{"formula": "W2Ru3Co3", "sg": "P-6m2, no. 187", "xc": "DFT-HSE06", "DOS near E_F (about ±0.4 eV) [states/eV per atom]": 0.473}
{"formula": "Hf5TiC6", "sg": "P4/mmm, no. 123", "case": "neutral C vacancy defect (VC) (site 3 of 4), 48-atom cell", "xc": "r2SCAN-L", "DOS near E_F (about ±0.4 eV) [states/eV per atom]": 0.179}
{"formula": "HfNbN2", "sg": "P-6m2, no. 187", "case": "neutral N vacancy defect (VN) (next to 3 Hf and 3 Nb), 48-atom cell", "xc": "DFT-HSE06", "DOS near E_F (about ±0.4 eV) [states/eV per atom]": 0.242}
{"formula": "B1 scandium monoselenide", "xc": "DFT-r2SCAN", "DOS near E_F (about ±0.4 eV) [states/eV per atom]": 0.637}
{"formula": "Hf2Fe12P7", "sg": "P-6, no. 174", "case": "Ta dopant on a Hf site (TaHf) (18-fold site), 1 in 4", "xc": "DFT-r2SCAN", "remark": "doubtful", "DOS near E_F (about ±0.4 eV) [states/eV per atom]": 0.516, "spin polarization around the Fermi energy [%]": 30.99, "total spin magnetic moment of the cell [μ_B]": 0.542, "largest single-site spin moment (m_max) [μ_B]": 2.015}
{"formula": "IrO2", "sg": "Pa-3", "xc": "vdW-DF2", "DOS near E_F (about ±0.4 eV) [states/eV per atom]": 0.625}
{"formula": "Sc3In2Te6", "sg": "C2/m", "xc": "DFT (LDA)", "DOS near E_F (about ±0.4 eV) [states/eV per atom]": 0.296}
{"formula": "Ag3Cu4", "sg": "R-3m, no. 166", "xc": "DFT-r2SCAN", "DOS near E_F (about ±0.4 eV) [states/eV per atom]": 0.274}